Computed values

PBE+U run on orthorhombic chromium diiodide (CrI2) (space group Cmc2_1, no. 36), 2D sheet, 1 layer finished: maximum site-projected spin moment = 3.808 μB